DFT results

At the DFT-r2SCAN level, a Ti_Si-N_i pair in 4H-SiC (P63mc, no. 186) (4H polytype, charge -1, Cs symmetry, local vibrational mode: the 2nd highest of 4, an asymmetric Si-N-Ti stretch) shows an isotope shift of the harmonic wavenumber (¹⁵N in place of ¹⁴N at the defect's N) of -15.0 cm-1 and an isotope shift of the harmonic wavenumber (¹³C in place of ¹²C at a C 1.38 Å from the defect's N) of -13.0 cm-1.

According to PBEsol ΔSCF on r2SCAN+rVV10 geometries, a C atom (bonded to 3 H and C; one of 4 alike) of intact adsorbed Hf(NEtMe)4 on dried a-SiO2 slab with a free OH coverage of 1.4 nm⁻² and strained Si exposed at the surface (surface coverage 0.69 nm⁻²) (remark: its lab check passed, but had no case like this; one small patch, and a learned potential made the glass; the surface is metastable, as it has a lower form; at best metastable, as a reacted form is lower) has a core-level C 1s binding energy (from the vacuum level of the adsorbate-free surface, calibrated to one measured line) of 290.17 eV.

At the HSE06//r2SCAN+rVV10 level, InP (110) surface, bare before adsorption, with 16.3 × 10¹⁴ H atoms/cm² adsorbed (1.47 nm² supercell) (remark: a rebuilt layer, which a real surface needn't reach; r2SCAN+rVV10 missed its lab check on level shifts) shows a shift of the vacuum level from the unmodified surface (against the potential deep in the slab) of -1.16 eV.

According to r2SCAN+rVV10, wurtzite GaN alloyed with Lu at 8.33% of the cation sites ((0001) film, equibiaxial strain -1%, one SQS realization, cell contents Ga44Lu4N48) (remark: this method missed its lab check) has an optical permittivity perpendicular to c of 5.46 and an optical permittivity along c of 5.69.

According to DFT-PBEsol, polar orthorhombic (Pca21) Hf0.5Zr0.5O2 with Al on 6.25% of the cation sites and compensating vacancies on 1.56% of the O sites ((111) film at +1% biaxial strain, one quasi-random Hf15Zr15Al2O63 cell, single domain, axis 1 the long one and 3 along the polarization as counted from fluorite) (remark: not checked against measurements) has a piezoelectric constant e33 of -1.25 C/m², a piezoelectric constant e31 of -1.96 C/m², a piezoelectric constant e32 of -1.71 C/m², a piezoelectric constant e15 of -0.35 C/m² and a piezoelectric constant e24 of 0.91 C/m².

According to BEEF-vdW on rescaled rev-vdW-DF2 geometries, Sb_Si in TaSi2(10-12) (Si termination, depth 0.4 Å) (remark: the same calculation in rev-vdW-DF2 missed its lab check on pure metals) has a substitution energy (Sb taken from gaseous SbH3 minus 3/2 H2, Si returned to solid Si) of -2.00 eV and a segregation energy (from the like site 4.2 Å deep, negative if this site is favored) of -2.47 eV.

According to r2SCAN+rVV10//rev-vdW-DF2, the reaction AlH(Me-amd)* → Al(Me-amd)* + H* on Al-terminated RuAl(100) (Me-amd: N,N'-dimethylacetamidinate) (remark: this method puts whole depositions too far uphill) has a reaction energy (each species adsorbed separately) of 0.82 eV.

According to PBEsol on rescaled r2SCAN geometries, a freestanding 1.09 nm (112) film of tetragonal NbP (I41md, no. 109) (asymmetric slab of 10 atomic layers, Nb-terminated top surface, T = 300 K, transport along [11-1]) (remark: not checked against measurements; functionals differ widely on its moments) has a ballistic conductance per width (Fermi level shifted by -0.2 eV) of 3.32 G₀/nm, a ballistic conductance per width (Fermi level shifted by -0.1 eV) of 3.04 G₀/nm, a ballistic conductance per width (Fermi level shifted by +0.1 eV) of 2.89 G₀/nm and a ballistic conductance per width (Fermi level shifted by +0.2 eV) of 3.67 G₀/nm.

According to DFT-r2SCAN, the Zr_Cu-H_i pair in cubic Cu (Fm-3m, no. 225) (108 atoms in the defect-free supercell) (remark: not checked against measurements; only an order of magnitude, with no vibrational entropy) has a log10 of the equilibrium pairing constant (the pairs' concentration over the product of the lone atoms', all per host atom, in dilute solution at 100 °C) of 1.9 and a log10 of the equilibrium pairing constant (the pairs' concentration over the product of the lone atoms', all per host atom, in dilute solution at 400 °C) of 1.7.

According to DFT-r2SCAN, tetragonal (P42/nmc) Hf0.5Zr0.5O2 with Ge on 6.25% of the cation sites and Ti on 6.25% of the cation sites (stress-free, one quasi-random Hf14Zr14Ge2Ti2O64 cell) (remark: not checked against measurements; the tetragonal cell is distorted, and is tetragonal only on average) has a shortest edge of the pseudocubic cell of 5.044 Å, a middle edge of the pseudocubic cell of 5.053 Å and a longest edge of the pseudocubic cell of 5.245 Å.

At the rev-vdW-DF2 level, the band of the Ge-Si stretch of SiH3 bonded to Ge (mixed with the motion of the slab's own bonds; one mode per cell) at the reacting site after the step SiH3Cl(g) → SiH3* + Cl* (at the two atoms of one dimer (bare Ge and bare Ge)) on otherwise H-covered Si(001)-2×1 (2.4 nm² cell) (remark: the product may have lower forms) shows a mean length of the stretching bonds of 2.395 Å.

According to ωB97M-V//ωB97X-D3(BJ), the reactant complex of the gas-phase reaction HfCpCl3 + SiH3OSiOSiH3 → Hf(SiCl(OSiH3)2)CpCl2 (singlet; second reactant: a molecular model of a twofold Si, which is a silylene; surface modeled: silica) (remark: not checked against measurements) has an enthalpy at 298 K relative to the separated reactants of -57.5 kJ/mol.

According to optB88-vdW//rev-vdW-DF2, the reaction 19/12 TiSi2(s) + TiCpCl3(g) → 19/6 SiC(s) + 11/6 TiC(s) + 3/4 TiCl4(g) + 5/2 H2(g) (remark: this method missed its lab check, putting depositions too far uphill) has an electronic reaction energy of -2.83 eV, a reaction free energy with each gas at 1 bar (200 °C) of -4.38 eV, a reaction free energy with each gas at 1 bar (300 °C) of -4.57 eV and a reaction free energy with each gas at 1 bar (400 °C) of -4.77 eV.

At the r2SCAN-D4//ωB97X-D3(BJ) level, the gas-phase dissociative electron attachment e⁻ + SnEt3 → SnEt2⁻ + C2H5 (remark: not checked against measurements) shows a thermochemical threshold energy at 0 K of 0.48 eV.

According to LAK on r2SCAN geometries, an O atom (bonded to 3 In and 1 Ga; 3.47 Å from the defect) at an O vacancy holding two H (charge +2; as one H on metal and a hydroxyl; the missing O was bonded to 2 In, 1 Ga and 1 Zn; nearest metals In at 2.0 Å, Zn at 2.1 Å, Ga at 2.3 Å, In at 2.8 Å and Zn at 3.2 Å) in am-InGaZnO4 (remark: such values missed their lab check; a learned potential made the glass; the sign means little, as η is near 1) has a quadrupole coupling C_Q of ¹⁷O of -1.46 MHz.

According to DFT-r2SCAN, Zn on Ga's site at the Ga core of the 30° Shockley partial in GaAs (F-43m) (Burgers vector 1/6⟨112⟩, line along ⟨110⟩, glide plane (111), core structure: glide set, with its core atoms paired along the line, one defect per 16.0 Å of line) (remark: this method missed its lab check in Si; includes the potential of a charged line, which depends on the cell) has a binding energy to the dislocation (positive if they attract, Fermi level 0.18 eV above the valence band) of 0.79 eV and a binding energy to the dislocation (positive if they attract, Fermi level 0.88 eV above the valence band) of 0.00 eV.